First-principles data

interstitial H in amorphous Ga-Sn-O with an Ga/Sn atomic ratio of 1/1, q = -1, H–Ga = 1.54 Å, nearest O at 2.35 Å from H
functional: r²SCAN
remark: a learned potential made the glass; this method's wavenumbers just missed their lab check
highest harmonic vibrational frequency of H: 1986 cm⁻¹
Bader charge on H: -0.39 e

O vacancy capturing one H in amorphous In-W-O (In:W = 5:1), defect charge -1, H bridging two In at 1.75 and 2.34 Å, H to nearest O 2.35 Å
functional: r²SCAN
remark: a learned potential made the glass; this method's wavenumbers just missed their lab check
highest harmonic vibrational frequency of H: 1641 cm⁻¹
Bader charge on H: -0.37 e

interstitial H in amorphous In-Sn-O with an In/Sn atomic ratio of 1/1, defect charge -1, H bridging two In at 1.86 and 1.91 Å, H to nearest O 2.46 Å
functional: r²SCAN
remark: a learned potential made the glass; this method's wavenumbers just missed their lab check
highest harmonic vibrational frequency of H: 1513 cm⁻¹
Bader charge on H: -0.42 e

V_OH defect (one H inside an O vacancy) in a-In-Al-Zn-O with In:Al:Zn = 3:1:2, defect charge +1, H bridging two Al at 1.72 and 1.73 Å, H to nearest O 2.63 Å
functional: r²SCAN
remark: a learned potential made the glass; this method's wavenumbers just missed their lab check
highest harmonic vibrational frequency of H: 1750 cm⁻¹
Bader charge on H: -0.81 e

interstitial H in amorphous In-Hf-Zn oxide (In:Hf:Zn = 3:1:2), charge -1, with H bonded to Zn at 1.64 Å, In at 1.94 Å, and 2.74 Å from the nearest O
functional: r²SCAN
remark: a learned potential made the glass; this method's wavenumbers just missed their lab check
highest harmonic vibrational frequency of H: 1633 cm⁻¹
Bader charge on H: -0.47 e

interstitial H in amorphous In-Mg-O with an In/Mg atomic ratio of 5/1, defect charge -1, H bridging two In at 1.77 and 2.28 Å, H to nearest O 2.39 Å
functional: r²SCAN
remark: a learned potential made the glass; this method's wavenumbers just missed their lab check
highest harmonic vibrational frequency of H: 1632 cm⁻¹
Bader charge on H: -0.42 e

interstitial H in amorphous In-Al-O with an In/Al atomic ratio of 2/1, defect charge -1, H bridging two In at 1.88 and 2.05 Å, H to nearest O 2.54 Å
functional: r²SCAN
remark: a learned potential made the glass; this method's wavenumbers just missed their lab check
highest harmonic vibrational frequency of H: 1284 cm⁻¹
Bader charge on H: -0.45 e

H_i defect in amorphous In-Mg-Zn oxide, cation ratio In:Mg:Zn = 3:1:2, charge state -1, H bonded to Zn (1.64 Å) and In (1.86 Å), closest O 2.52 Å away from H
functional: r²SCAN
remark: a learned potential made the glass; this method's wavenumbers just missed their lab check
highest harmonic vibrational frequency of H: 1738 cm⁻¹
Bader charge on H: -0.42 e